Ba₃CrNp₂O₉ [Cm]
functional: r2SCAN+U
distance between the nearest chromium and oxygen atoms: 1.99 Å
distance between the nearest neptunium and oxygen atoms: 2.12 Å
distance between the nearest barium and oxygen atoms: 2.93 Å

Ca₃FeN₃ [Cmcm]
functional: DFT (r2SCAN)
bulk elastic modulus: 94 GPa

KSrInCl₆ [P-31c]
functional: r2SCAN+rVV10
electron effective mass in the ab plane: 0.98 m_0
effective mass of electrons along the crystallographic c axis: 1.2 m_0

Mg₅PdIn₂ [I4/mmm]
functional: DFT (r2SCAN)
electronic DOS at the Fermi energy: 0.35 per eV per atom

MgFeCrO₄ [P4₁22]
functional: r2SCAN+U
electron density-of-states effective mass: 7.0 m_0
300 K effective density of conduction-band states N_C: 4.6e+20 cm^-3
energy separation to the next conduction band of the same spin: 0.00 eV
absolute energy difference between the majority- and minority-spin conduction band edges: 1.70 eV
hole mass: 3.4 m_0
valence band DOS mass: 2.6 m_0

AgTeO2F [P21/m]
functional: r2SCAN + spin-orbit coupling
valence-band spin splitting: 0.00 meV
linear spin-splitting coefficient for holes: 0.00 eV Å
conduction-band spin splitting: 0.00 meV
coefficient α of the linear-in-k spin splitting in the conduction band: 0.00 eV Å

InAlW₂O₈ [P-3m1]
functional: r2SCAN+U shifted to the HSE06 gap
optical absorption edge at 1 μm⁻¹ (direct transitions only): 4.92 eV
calculated onset–gap separation (E_onset − E_gap): 0.06 eV
optical absorption edge at 10 μm⁻¹ (direct transitions only): 4.99 eV
direct optical absorption coefficient α at λ = 589 nm: 0.00 per μm
ideal solar conversion efficiency of a 0.5 micron thick PV cell without phonon-assisted absorption: 0.0 %

Ca4Ti4O11 [P1]
functional: r2SCAN+U
average Bader charge of Ca: 1.58 e
average Bader charge of Ti: 2.14 e
average Bader charge of O: -1.35 e

Ti₄Mn₃Co [P4/mmm]
functional: DFT (r2SCAN)
electric field gradient V_zz at Co: -2.28 ×10²¹ V/m²
EFG asymmetry (Co): 0.00
magnitude of e²qQ/h at the Co site: 23.2 MHz
highest nuclear quadrupole resonance frequency of cobalt: 4.96 MHz

C₁₂H₁₃CsO₉ [P-1]
functional: r2SCAN + spin-orbit coupling
valence-band spin splitting: 0.00 meV
linear spin-splitting coefficient for holes: 0.00 eV Å
conduction-band spin splitting: 0.00 meV
coefficient α of the linear-in-k spin splitting in the conduction band: 0.00 eV Å

CsAuO [I4/mmm]
functional: r2SCAN+rVV10
electron effective mass in the ab plane: 0.23 m_0
effective mass of electrons along the crystallographic c axis: 1.0 m_0

C₁₆H₂₆Cl₂CoN₂O₂ [P-1]
functional: r2SCAN+rVV10
magnitude of e²qQ/h at the Co site: 108 MHz
highest nuclear quadrupole resonance frequency of cobalt: 22.9 MHz
electric field gradient V_zz at O: -15.9 ×10²¹ V/m²
EFG asymmetry (O): 0.78
magnitude of e²qQ/h at the O site: 9.85 MHz
highest nuclear quadrupole resonance frequency of oxygen: 2.70 MHz

CsCuBrF2 [Cmcm]
functional: r2SCAN+U
number of 5p electrons per cesium atom in filled states: 6.0
VBM-referenced center of mass of the occupied Cs 5p partial DOS: -6.05 eV
number of 3d electrons per copper atom in filled states: 9.2
VBM-referenced center of mass of the occupied Cu 3d partial DOS: -3.71 eV
number of 4p electrons per bromine atom in filled states: 5.6
VBM-referenced center of mass of the occupied Br 4p partial DOS: -1.31 eV

C₂H₇ClN₄S [P2₁/c]
functional: r2SCAN+rVV10 shifted to the HSE06 gap
optical absorption edge at 1 μm⁻¹ (direct transitions only): 4.05 eV
calculated onset–gap separation (E_onset − E_gap): 0.09 eV
optical absorption edge at 10 μm⁻¹ (direct transitions only): 4.16 eV
direct optical absorption coefficient α at λ = 589 nm: 0.00 per μm
ideal solar conversion efficiency of a 0.5 micron thick PV cell without phonon-assisted absorption: 0.0 %

AuTc(PO₄)₂ [P-1]
functional: r2SCAN shifted to the HSE06 gap
calculated onset–gap separation (E_onset − E_gap): 0.18 eV
optical absorption edge at 10 μm⁻¹ (direct transitions only): 2.20 eV
direct optical absorption coefficient α at λ = 589 nm: 0.00 per μm
ideal solar conversion efficiency of a 0.5 micron thick PV cell without phonon-assisted absorption: 17.9 %

C₁₅H₁₂N₆OPbS₂ [P-1]
functional: r2SCAN+rVV10
rate of change of the band gap with pressure: 90.9 meV/GPa
calculated change in band gap per unit volumetric strain: -1.12 eV
incompressibility K: 12.3 GPa

YGa₆ [P4/nbm]
functional: DFT (r2SCAN)
Y 4d PDOS at E_F (states/eV/Y atom): 0.25
Ga 4s PDOS at E_F (states/eV/Ga atom): 0.029
Ga 4p PDOS at E_F (states/eV/Ga atom): 0.092

Sc₄PtIn₁₂ [Im-3m]
functional: DFT (r2SCAN)
elastic modulus c11: 120 GPa
elastic modulus c12: 48.1 GPa
elastic modulus c44: 27.4 GPa

NbFeRhPt [Pmmm]
functional: DFT (r2SCAN)
Nb 4d PDOS at E_F (states/eV/Nb atom): 0.42
Fe 3d PDOS at E_F (states/eV/Fe atom): 0.46
Rh 4d PDOS at E_F (states/eV/Rh atom): 0.21
Pt 5d PDOS at E_F (states/eV/Pt atom): 0.12

Sc3Ni2Cu2 [C2/m]
functional: DFT (r2SCAN)
modulus of rigidity: 26.7 GPa
elastic modulus (E): 73.8 GPa
Poisson's ratio (μ): 0.38
crystal density: 5.67 g/cm3
incompressibility K: 103 GPa
universal anisotropy factor A_U: 2.4

Cs₂Ce₃Br₈ [P-1]
functional: r2SCAN+U
magnetisation μ_0M: 0.13 T

MoRu4Ga3 [I4/mmm]
functional: DFT (r2SCAN)
electronic DOS at the Fermi energy: 0.27 per eV per atom

Cd6GeO8 [Fm-3m]
functional: DFT (r2SCAN)
distance between the nearest germanium and oxygen atoms: 1.94 Å
distance between the nearest cadmium and oxygen atoms: 2.32 Å

MnRh₄Ga₅ [P4/mmm]
functional: DFT (r2SCAN)
modulus of rigidity: 66.7 GPa
elastic modulus (E): 177 GPa
Poisson's ratio (μ): 0.33
crystal density: 9.92 g/cm3
incompressibility K: 169 GPa
universal anisotropy factor A_U: 0.65

VMoSi [P-62m]
functional: DFT (r2SCAN)
number of 3d electrons per vanadium atom in filled states: 4.0
centre of gravity of the occupied V 3d states with respect to the Fermi energy: -1.90 eV
number of 4d electrons per molybdenum atom in filled states: 5.4
centre of gravity of the occupied Mo 4d states with respect to the Fermi energy: -2.85 eV
number of 3p electrons per silicon atom in filled states: 2.9
centre of gravity of the occupied Si 3p states with respect to the Fermi energy: -4.04 eV

NiZrSnS3 [P21/m]
functional: r2SCAN+rVV10
in-plane electron mass: 0.91 m_0
electron density-of-states effective mass: 1.6 m_0
300 K effective density of conduction-band states N_C: 5.1e+19 cm^-3
energy difference between the first and second conduction bands: 0.34 eV
hole mass: 1.2 m_0
hole eff. mass (in-plane): 0.82 m_0

Sr2PtZn3Ga4 [P-4m2]
functional: DFT (r2SCAN)
width of the hyperbolic frequency range: 0.00 eV
avg. Im ε_inter for λ from 800 to 2500 nm: 34

NaCaF₄ [C2/m]
functional: DFT (r2SCAN)
total magnetic moment per atom: 0.2 μ_B/atom

Ba₂ScRuO₆ [Fm-3m]
functional: DFT (r2SCAN)
total magnetic moment per atom: 0.0 μ_B/atom

SnTa₂O₆ [C2/c]
functional: DFT (r2SCAN)
elastic modulus c11: 220 GPa
elastic modulus c12: 86.4 GPa
elastic modulus c13: 65.7 GPa
elastic modulus c22: 219 GPa
elastic modulus c23: 97.1 GPa
elastic modulus c33: 223 GPa

Tl3La3HfSe8 [R-3m]
functional: r2SCAN+rVV10
number of 6s electrons per thallium atom in filled states: 1.9
VBM-referenced center of mass of the occupied Tl 6s partial DOS: -4.48 eV
number of 6p electrons per thallium atom in filled states: 0.9
number of 5d electrons per lanthanum atom in filled states: 1.8
number of 4f electrons per lanthanum atom in filled states: 0.2
VBM-referenced center of mass of the occupied La 4f partial DOS: -1.49 eV

Mg₃GaBi₂ [C2/m]
functional: r2SCAN+rVV10
elastic modulus c46: -3.6 GPa